DFT results

Within r2SCAN, SnIn3Pd in C2/m is found to have a width of the hyperbolic region of 0.00 eV and an average interband contribution to Im(ε) in the 800–2500 nm range of 61.

Within r²SCAN+rVV10, Tl2SrCuBr5 in Cmc21 is found to have a ΔEf of -1.29 eV atom⁻¹.

Within r2SCAN, Pt3RhSr2Sb4 in P-4m2 is found to have an occupation n_4d per Rh atom of 8.6, a mean energy of the filled rhodium 4d states measured from the Fermi level of -2.20 eV, an occupation n_5d per Pt atom of 9.2, a mean energy of the filled platinum 5d states measured from the Fermi level of -3.73 eV, an occupation n_5s per Sb atom of 1.7 and a mean energy of the filled antimony 5s states measured from the Fermi level of -10.03 eV.

Within r2SCAN, Sn6Rh7Y4 in Im-3m is found to have a Fermi-level density of states of 0.49 per eV per atom.